Simulation summary

According to r2SCAN with independent particles and HSE06's gap, Na3Hg6Sn4F23 in P1 has an electronic contribution to the relative permittivity at the independent-particle level of 3.15, a spread of the absorption onset energy E_onset between polarisations of 0.01 eV, a photovoltaic efficiency limit for an absorber thickness of 500 nm of 2.0 % and an absorption coefficient at 589 nm of 0.00 per μm. According to GGA-PBEsol, BaCu2As2 in P-3m1 has an E_form of -0.39 eV atom⁻¹.